First-principles data

Q: What does HSE06 ΔSCF on r²SCAN geometries give for an oxygen vacancy in Hf1 O4 Zr1 [No. 7] (polar orthorhombic phase, Hf and Zr in alternate (001) planes, charge +2, on the O site with 2 Hf at 2.04 to 2.14 Å and 1 Zr at 2.17 Å, atom: Hf with 6 O at 2.04 to 2.17 Å, 2.3 Å from the defect) (remark: such values missed their lab check, which had only other elements; the frozen core may make Hf's shifts 10 to 20% too large)?
A: The Hf 4f XPS chemical shift relative to the defect-free host is 0.51 eV.

Task: estimate the PBEsol ΔSCF on HSE06 geometries result for a Hf atom (bonded to 5 O at 2.05 to 2.23 Å and 1 Si at 2.75 Å; 2.0 Å from the defect's centre; 1.2 Å into the monoclinic HfO2 from the interface) at an O vacancy (charge -1; spin moment 1 μB; 0.5 Å into the monoclinic HfO2 from the interface) in a stack of layer of (001)-oriented m-HfO₂ with an amorphous SiO₂ underlayer (remark: atoms' shifts narrowly missed their lab check; one small model of the interface; the mean of any spin-split line; the frozen core made Hf's shifts 21% too large in test molecules).
Answer: ΔBE (Hf 4f, same atom, with defect minus without) -1.67 eV

Task: estimate the HSE06 ΔSCF on r²SCAN geometries result for nickel at an interstitial site in monoclinic HfO₂ [No. 14] (charge +2, atom: Hf with 7 O at 2.06 to 2.21 Å and 1 Ni at 2.52 Å, 2.5 Å from the defect) (remark: such values missed their lab check, which had only other elements; the frozen core may make Hf's shifts 10 to 20% too large).
Answer: Hf 4f XPS chemical shift relative to the defect-free host 0.45 eV

Q: What does LAK ΔSCF on r²SCAN geometries give for a Hf atom (bonded to 8 O at 2.08 to 2.38 Å; 3.2 Å into the monoclinic HfO2(010) from the electrode's outer plane) in a stack of monoclinic HfO2(010) between TiN(001) electrodes with 7.5 more O per nm² (remark: atoms' shifts narrowly missed their lab check; one small model of the interface; the shift's zero is unsure by a few tenths of an eV; the frozen core made Hf's shifts 21% too large in test molecules)?
A: The hafnium 4f binding energy minus its average over the monoclinic HfO₂(010) region 3 to 5.5 Å away from the metal is 0.26 eV.